[r²SCAN] NbPt2Al5 in I4/mmm: bulk modulus = 147 GPa
[optB88-vdW+U+SOC] Gd2AgZn in P4/mmm: net magnetization = 3.71 μ_B/atom
[r²SCAN] NiMoCl6 in R-3: ΔHf = -1.04 eV/atom
[r²SCAN] TaRh in P21/m: average volume per atom = 15.8 Å^3/atom